Calculated properties

| Compound | Symmetry | System | Method | Remark | Surface formation energy [J/m^2] |
|---|---|---|---|---|---|
| Ca6La6ScGa6Al6Hf6SbO48 | P1, No. 1 | (010) face | r²SCAN | perhaps lowered by a distortion | 1.49 |
| La2Rh2O7 | Fd-3m, No. 227 | (331) face | r²SCAN | - | 1.17 |
| Cs2SnBr2F2 | Pnma, No. 62 | (401) face | r²SCAN | - | 0.13 |
| NaSrAlTiO5 | C2, No. 5 | (100) face | r²SCAN | - | 1.15 |
| Ca4SnTe5 | R-3m | (10-14) surface | r²SCAN+rVV10 | - | 0.57 |
| CoZn | C2221, No. 20 | (310) face | r²SCAN | - | 1.80 |
| GaVO2(OH)2 | C2/m, No. 12 | (100) face | r²SCAN+rVV10 | - | 0.63 |
| K3As4OBr2Cl4F7 | P1, No. 1 | (-111) face | r²SCAN | - | 0.12 |